{"formula": "Ti2HgC", "sg": "P63/mmc", "xc": "isotropic Eliashberg theory in PBEsol", "superconducting temperature by isotropic Eliashberg theory [K]": 0.0}
{"formula": "tetragonal YAgSb₂", "sg": "P4/nmm", "xc": "isotropic Eliashberg theory in PBEsol", "superconducting temperature by isotropic Eliashberg theory [K]": 0.0}
{"formula": "cubic Li₂IrSn", "sg": "F-43m", "xc": "isotropic Eliashberg theory in PBEsol", "superconducting temperature by isotropic Eliashberg theory [K]": 0.0}
{"formula": "hexagonal Ti₃C₂As", "sg": "P6₃/mmc", "xc": "isotropic Eliashberg theory in PBEsol", "superconducting temperature by isotropic Eliashberg theory [K]": 6.4}
{"formula": "SrGaSn", "sg": "P3m1", "xc": "isotropic Eliashberg theory in PBEsol", "superconducting temperature by isotropic Eliashberg theory [K]": 4.0}
{"formula": "rhombohedral Li₃B₂", "sg": "R-3m", "xc": "isotropic Eliashberg theory in r2SCAN", "superconducting temperature by isotropic Eliashberg theory [K]": 1.2}
{"formula": "RaIrSb", "sg": "P213", "xc": "isotropic Eliashberg theory in PBEsol", "superconducting temperature by isotropic Eliashberg theory [K]": 0.0}
{"formula": "trigonal K₂GaPb₆", "sg": "P-3m1", "xc": "isotropic Eliashberg theory in PBEsol", "superconducting temperature by isotropic Eliashberg theory [K]": 3.2}
{"formula": "Zr2H", "sg": "Pn-3m", "xc": "isotropic Eliashberg theory in PBEsol", "superconducting temperature by isotropic Eliashberg theory [K]": 3.7}
{"formula": "cubic ordered Zr₀.₅Ti₀.₅Al₃", "sg": "Fm-3m", "xc": "isotropic Eliashberg theory in PBEsol", "superconducting temperature by isotropic Eliashberg theory [K]": 0.2}
{"formula": "tetragonal Na₂PtH₃", "sg": "P4₂/mmc", "xc": "isotropic Eliashberg theory in PBEsol", "superconducting temperature by isotropic Eliashberg theory [K]": 0.0}
{"formula": "LaMg2Al", "sg": "F-43m", "xc": "isotropic Eliashberg theory in PBEsol", "superconducting temperature by isotropic Eliashberg theory [K]": 0.0}
{"formula": "Mg3PbO", "sg": "Pm-3m", "xc": "isotropic Eliashberg theory in PBEsol", "superconducting temperature by isotropic Eliashberg theory [K]": 0.0}
{"formula": "LiCuAl2", "sg": "Fm-3m", "xc": "isotropic Eliashberg theory in PBEsol", "superconducting temperature by isotropic Eliashberg theory [K]": 0.0}
{"formula": "monoclinic IrGaGe", "sg": "Cm", "xc": "isotropic Eliashberg theory in PBEsol", "superconducting temperature by isotropic Eliashberg theory [K]": 1.4}
{"formula": "In2Pb4Sn", "sg": "I4/mmm", "xc": "isotropic Eliashberg theory in PBEsol", "superconducting temperature by isotropic Eliashberg theory [K]": 5.1}
{"formula": "tetragonal Zr₃Ru", "sg": "P4/mmm", "xc": "isotropic Eliashberg theory in PBEsol", "superconducting temperature by isotropic Eliashberg theory [K]": 1.7}
{"formula": "cubic Ca₃Pd₄In₄", "sg": "I-43m", "xc": "isotropic Eliashberg theory in PBEsol", "superconducting temperature by isotropic Eliashberg theory [K]": 0.0}
{"formula": "cubic Sc₂BeZn", "sg": "Fm-3m", "xc": "isotropic Eliashberg theory in PBEsol", "superconducting temperature by isotropic Eliashberg theory [K]": 0.3}
{"formula": "tetragonal Ti₂Nb₂Hg", "sg": "I4/mmm", "xc": "isotropic Eliashberg theory in PBEsol", "superconducting temperature by isotropic Eliashberg theory [K]": 1.4}
{"formula": "Rh3PtP2", "sg": "P-4m2", "xc": "isotropic Eliashberg theory in PBEsol", "superconducting temperature by isotropic Eliashberg theory [K]": 0.0}
{"formula": "monoclinic Ba₂Tl₃Ga", "sg": "Cm", "xc": "isotropic Eliashberg theory in PBEsol", "superconducting temperature by isotropic Eliashberg theory [K]": 0.0}
{"formula": "tetragonal LuScS₂", "sg": "I4₁/amd", "xc": "isotropic Eliashberg theory in PBEsol", "superconducting temperature by isotropic Eliashberg theory [K]": 6.5}
{"formula": "SrRuB", "sg": "P4/nmm", "xc": "isotropic Eliashberg theory in PBEsol", "superconducting temperature by isotropic Eliashberg theory [K]": 0.0}